Simulation summary

formula	case	functional	remark	result
β-Si3N4(0001) with 6.0 NH2 and 6.0 NH per nm²	F atom (in F5Mo; bonded to Mo; 2.1 Å above the adsorbate-free surface's top heavy atom; one of 4 alike) of reacted MoF6 (split into F5H2MoN (with NH2 from the slab, with no bond to the surface) and F (on Si)), coverage 0.67 per nm²	HSE06 ΔSCF on r2SCAN+rVV10 geometries	its lab check passed, but had no case like this; other products may be lower; less sure, as electrons probably drifted into a level that the hole pulls down	E_B(F 1s) (adsorbate-free surface E_vac = 0, calibrated to one experimental line) 689.05 eV
gaseous Mn(iPr-amd)2	iPr-amd: N,N'-diisopropylacetamidinato	PBE0-D3(BJ)	-	electric dipole moment 0.08 D; E_HOMO -5.29 eV; calculated ΔE_HOMO-LUMO 4.93 eV; zero-point energy (ZPE) 1278.8 kJ mol⁻¹; molar entropy under standard conditions of pressure, 298 K 781 J/(mol K); strongest IR band position (harmonic) 1568 cm⁻¹
a-InGaZnO4 with OH coverage of 6.9 nm⁻²	surface In atom (bonded to 4 O, and to Cl of the adsorbate; 1.3 Å below the adsorbate-free surface's top heavy atom) beside reacted SiMe3Cl (split into C3H9Si (on O) and Cl (on In)), areal coverage of 0.86 per square nanometer	r2SCAN ΔSCF on r2SCAN+rVV10 geometries	its lab check passed, but had no case like this; one small patch, and a learned potential made the glass; the surface is metastable, as it has a lower form; its calibration, in a metal, may not carry over; other products may be lower	E_B(In 3d5/2) (adsorbate-free surface E_vac = 0, calibrated to one experimental line) 449.71 eV
monoclinic (P21/c) HfO2 with Al on 6.25% of the cation sites, Ce on 3.12% of the cation sites and compensating vacancies on 1.56% of the O sites	stress-free, one quasi-random Hf29Al2CeO63 cell	r2SCAN+rVV10	not checked against measurements	ΔE vs. Pca2_1 -31.5 meV per formula unit
amorphous SiO2 with 4.1 OH per nm²	O atom (in a molecule with no bond to the surface; bonded to C and Si; accepting an H bond from O) of intact adsorbed SiMe3(OMe), coverage 0.69 per nm²	r2SCAN ΔSCF on r2SCAN+rVV10 geometries	its lab check passed, but had no case like this; one small patch, and a learned potential made the glass; the surface is metastable, as it has a lower form	E_B(O 1s) (adsorbate-free surface E_vac = 0, calibrated to one experimental line) 537.70 eV; O 1s BE shift from the substrate signal -0.51 eV; O 1s core-level shift excluding final-state screening, relative to the same line of the substrate -0.39 eV; final-state relaxation term in BE(O 1s) − BE(substrate O 1s) -0.12 eV
vacancy on the Al sublattice at the Ca-terminated (311) facet of Al2Ca (C15)	bulk-terminated, minimum-surface-energy termination	DFT (r2SCAN)	not checked against measurements; this ideal face wouldn't be stable in equilibrium	effective energy of formation at 300 °C with respect to the bulk stoichiometric crystal 0.26 eV
C2/m β-Ga2O3 with 2.5% Nb substitution on the Ga sublattice (9.5×10²⁰ dopants/cm³)	periodic supercell, dopant charge state q = 0, site next to 6 O, undoped r2SCAN cell parameters, site point group m, SOC not included	TASK on r2SCAN geometries	not checked against measurements; its carriers are neither clearly free nor bound	projection of the CBM state onto Nb 4.5 %; CB edge exchange splitting (minority spin minus majority spin) 0.008 eV
a-In–Ga–Zn–O with cation ratio In:Ga:Zn = 5:1:3	O atom (bonded to 3 In and 1 Zn at 1.93 to 2.26 Å), non-defective cell, melt-quench realization 2	LAK on r2SCAN geometries	such values missed their lab check; a learned potential made the glass	¹⁷O C_Q 2.17 MHz
gas-phase reaction Al(SiCl3)Cl2 → AlCl2 + SiCl3	-	a collision-limit estimate on PBE0-D3(BJ)	not checked against measurements	log10 k_∞ (s⁻¹), upper bound, 200 °C -12.4; log10 k_∞ (s⁻¹), upper bound, 300 °C -7.0; log10 k_∞ (s⁻¹), upper bound, 400 °C -3.2
reaction Al(EtCp)(CH3)2* → Al(CH3)2* + (EtCp)* on Al/Ni-terminated NiAl(110)	-	RPBE//rev-vdW-DF2	no saddle was found on the path; the reactant is unbound in this method, so this means little; the top lies below the separated reactants or products	energy barrier of the proposed pathway from the adsorbed reactant -0.01 eV
zinc-blende SiGe	germanium-site vacancy (V(Ge)), an ordered alloy, charge -3, spin 1/2, about C2v symmetry, nucleus: Si with 3 Ge at 2.44 to 2.46 Å, 3.1 Å from the atom with the most spin, mean of 2 alike	PBEsol on HSE06 geometries	a lower, rearranged state exists; the state is in doubt	integrated spin magnetization in the atom's Voronoi volume 0.014 electrons
the gas-phase dissociative ionization e⁻ + CH2FCF3 → CF3 + CH2F⁺ + 2 e⁻	parent molecule: 1,1,1,2-tetrafluoroethane	CCSD(T)//ωB97X-D3(BJ)	-	thermodynamic energy threshold E_thr at 0 K 13.17 eV